Computed values

Within GW (G0W0 from r2SCAN), Ba3P14 [P-1, triclinic] (start: r²SCAN) is found to have a computed energy gap of 2.9 eV. HfO2 [P4_2/m, tetragonal] was studied in HSE06, where its computed energy gap equals 6.3 eV. Experimentally, HfO2 (phase not stated) has a band gap of 6.0 eV (gate oxide). Within DD-r2SCANH, Cl6K3N [C2/m, monoclinic] is found to have a computed energy gap of 5.5 eV. Si2O3(OH)2 [C2] (start: r²SCAN) was studied in GW (G0W0 from r2SCAN), where its computed energy gap equals 9.6 eV.